DFT results

Ba3GeBr2 [Immm] was studied in PBEsol, where its calculated E_gap equals 0.0 eV. Zr2Ag2In3Sn [Fmmm] was studied in HISS, where its calculated E_gap equals 0.0 eV. Within HSE06, GaK6BAs4 [C2, no. 5] is found to have a calculated E_gap of 1.7 eV. C4H16B5NO11 [P1, no. 1] was studied in HSE06+D3, where its calculated E_gap equals 7.2 eV. Within r2SCAN+SOC, W3Ge4 [I4/mmm] is found to have a calculated E_gap of 0.0 eV. C2Cl4N3As [Cmcm, no. 63] (on the lattice of C2Cl4N3P) was studied in r²SCAN, where its calculated E_gap equals 3.3 eV. Within BEEF-vdW, Ni4Nb [R-3m, no. 166] is found to have a calculated E_gap of 0.0 eV. BiCaSe2Br [C2/m, no. 12] was studied in PBEsol, where its calculated E_gap equals 1.6 eV.